Simulation summary

DFT-r2SCAN gives a rhenium atom occupying a mercury lattice site in cinnabar-type mercury(II) selenide (P3_221) (substituted fraction x = 1/12) (remark: doubtful: the moment doesn't fit the electron count, so bands are partly filled on this k-mesh) a net spin magnetization integrated over the cell of 1.109 Bohr magnetons and a highest spin magnetic moment among all atomic sites of 0.879 Bohr magnetons.

In experiments on TlCl (cubic, Pm-3m), the formation enthalpy is -204 kJ/mol (298 K). DFT-PBEsol predicts that TlCl (Fm-3m) has a heat of formation of -0.96 eV per atom.

DFT-r2SCAN predicts that Sb substituting for As (next to 3 Hf and 3 Y) in Y5Hf3As8 (R-3m) (1 in 16) has a substitution energy of 1.23 eV.

r²SCAN-L gives Ca3Au9Sn2 (C2/m) (remark: doubtful: it includes the strain energy of another functional's geometry) a heat of formation of -0.48 eV per atom.

DFT-HSE06 predicts that In3AlP3Sb (Pm) has a theoretical max. energy gap near E_F of 0.563 eV and a theoretical HOMO-LUMO energy gap ΔE_HL of 0.563 eV.

DFT-HSE06 gives Ag substituting for In in LaInAl (P31m) (1 in 9) a substitution energy of 0.43 eV.

DFT-r2SCAN gives CaMgGa2 (Fm-3m) a volume of 21.1 Å^3/atom.

DFT-PBEsol gives the LiZrRhSn(110) surface (F-43m) (4.5 Å thick) a specific surface energy of 1.65 J m⁻².

r²SCAN+D3(BJ)-ATM predicts that Sc2InAlN4 (P4/mmm) has a hole effective mass m_h* harmonically averaged over directions of 0.342 m0.

DFT-r2SCAN gives a tantalum atom occupying a scandium lattice site in Sc2CrPt9 (P4/mmm) (substituted fraction x = 1/4) a density of states N(E) averaged over approximately E_F ± 0.4 eV of 0.731 states/eV per atom, a spin polarization ratio near the Fermi energy of 32.12 %, a net spin magnetization integrated over the cell of 5.979 Bohr magnetons and a highest spin magnetic moment among all atomic sites of 3.406 Bohr magnetons.

DFT-HSE06 predicts that a (110) film of BaCaZn (about 11 Å thick, with Sr for the outermost Ba) has a density of states N(E) averaged over approximately E_F ± 0.2 eV of 0.771 states/eV per atom.

r²SCAN+rVV10 predicts that a neutral missing tellurium atom in a sheet of WSTe (cell size N_atoms = 48) (remark: doubtful) has a conduction band minimum below the vacuum level of 4.93 eV.

DFT-r2SCAN predicts that the IrRh2Co4(100) surface (C2/m) (12.7 Å thick) (remark: doubtful: it includes the strain energy of another functional's geometry) has a specific surface energy of 2.27 J m⁻².

r²SCAN+SOC gives the LaYBiTe(11-20) surface (R3m) (4.5 Å thick) a density of states N(E) averaged over approximately E_F ± 0.2 eV of 0.722 states/eV per atom.

DFT (LDA) gives the tetragonal yttrium oxide chloride(100) surface (P4/nmm) (7.7 Å thick) (remark: doubtful: it includes the strain energy of another functional's geometry) a specific surface energy of 0.94 J m⁻².

DFT-HSE06 predicts that the ordered In0.5Al0.5S(010) surface (Ima2) (9.0 Å thick) has a conduction band minimum below the vacuum level of 2.84 eV.